compound, system, theory, remark, result
bare Ta(110), "surface Ta atom (bonded to 10 Ta, and to N of the adsorbate; 0.1 Å above the adsorbate-free surface's top heavy atom; one of 2 alike) beside the adsorbed product of the step N2H4 → NHNH2* + H* (N2H4 dissociates at a bond to H), coverage 0.81 per nm²", r2SCAN on r2SCAN+rVV10 geometries, the product may have lower forms, "Bader charge of Ta (ground state) 0.26 e; Bader charge of Ta (with the core hole, counting its charge) -0.46 e; range of the initial-state Ta 4f7/2 shifts over the like atoms (highest less lowest) 0.15 eV"
"clean, distorted cubic TaN(100) surface", "surface Ta atom (bonded to 5 N, and to C of the adsorbate; 0.6 Å below the adsorbate-free surface's top heavy atom; one of 2 alike) beside intact adsorbed CoCp2, adsorbate coverage of 0.65 per nm²", r2SCAN on r2SCAN+rVV10 geometries, "the thin slab distorts; the surface is metastable, as it has a lower form; partly dissociated, with a bond stretched by over 18%", "Bader charge of Ta (ground state) 1.90 e; Bader charge of Ta (with the core hole, counting its charge) 1.38 e"